cubic Sr3AsSb [Pm-3m], at 1.5 GPa by PBEsol+D3(BJ) (remark: doubtful: the gap is so narrow that the bands may be inverted) → average electron effective mass 0.04 m_0
Ni3ZnSi [Pm-3m] by DFT-LDA → density of states within about 0.2 eV of the Fermi energy 0.527 states/eV per atom, second-order elastic constant C11 341.2 GPa, second-order elastic constant C12 27.65 GPa, second-order elastic constant C44 -22.80 GPa
InPb2NbO6 [P4/mmm] by r2SCAN meta-GGA → ΔH_f -1.97 eV atom⁻¹
orthorhombic MgZnO2 [Pmn2_1], -2% uniaxial strain along [010] by DFT (PBE) → E_strained − E_unstrained 2.007 meV per atom, longitudinal stress in uniaxial tension (+) or compression (−) -2.381 GPa